First-principles data

MgIr4Ga3 (space group R-3m, No. 166), at 8 gigapascals / PBEsol / density of states within about 0.2 eV of the Fermi level: 0.143 states/eV per atom
CaPdCu (space group Imma, No. 74) / PBEsol / density of states within about 0.2 eV of the Fermi level: 0.299 states/eV per atom / shear modulus (Hill average): 40.45 GPa / Young's modulus (Hill average): 106.1 GPa / Poisson's ratio (Hill average): 0.312 / longitudinal speed of sound in a polycrystal: 4.686 km/s / transverse speed of sound in a polycrystal: 2.450 km/s